{"compound": "ScBaKSiO5", "space_group": "P63/mmc", "method": "r2SCAN", "heat of formation [eV atom⁻¹]": -3.1}
{"compound": "Ta2Ba5O10", "space_group": "C2", "method": "HSE06", "calculated direct band gap [eV]": 4.28, "calculated E_g^SOC [eV]": 4.18}
{"compound": "La4O4N", "space_group": "R-3m", "system": "(0001) surface", "method": "r2SCAN+rVV10", "specific surface energy [J/m^2]": 0.9}
{"compound": "Hf2Sb", "space_group": "Pnnm", "system": "(110) surface", "method": "r2SCAN", "specific surface energy [J/m^2]": 1.6}
{"compound": "Ga2Cu2Sr", "space_group": "I4/mmm", "method": "r2SCAN", "calculated band-gap energy [eV]": 0.0}
{"compound": "InCsSe2", "space_group": "C2/c", "method": "r2SCAN+rVV10", "volume per atom [Å³ per atom]": 36}
{"compound": "AlBiS3", "space_group": "P21/m", "method": "r2SCAN+rVV10", "calculated band-gap energy [eV]": 2.3}
{"compound": "Ni9Mg2Sr", "space_group": "P4/mbm", "method": "r2SCAN", "net magnetization [μB/atom]": 0.4}
{"compound": "AlTiPt2", "space_group": "P63/mmc", "system": "(11-20) slab", "method": "the study of adsorption in HSE06+D4 (starting from r2SCAN's structures)", "energy change on chlorine adsorption using the HSE06 hybrid functional with Grimme's D4 dispersion [eV]": -2.21}
{"compound": "SnMg4As4", "space_group": "P-43m", "method": "r2SCAN+rVV10", "volume per atom [Å³ per atom]": 25}
{"compound": "TaTi2C3", "space_group": "P4/nmm", "system": "(001) slab", "method": "r2SCAN", "remark": "on (001), next to C and Ta", "dissociative adsorption barrier of gas-phase H2 (r2SCAN) [eV]": 0.84, "r2SCAN E_act for H2_ads dissociation [eV]": 0.90, "r2SCAN TS energy for H2 dissociation relative to the gas-phase molecule and clean surface [eV]": 0.84, "r2SCAN energy of H2 fragments coadsorbed on neighboring sites [eV]": 0.76}
{"compound": "Pb2GeSe4O12", "space_group": "P21/c", "method": "r2SCAN", "G [GPa]": 28, "E [GPa]": 68}